Formula; Symmetry; Functional; Energy relative to the I-43d structure [meV/atom]
rhombohedral zirconium nitride (Zr3N4); R-3m; GGA-PBEsol; 41.91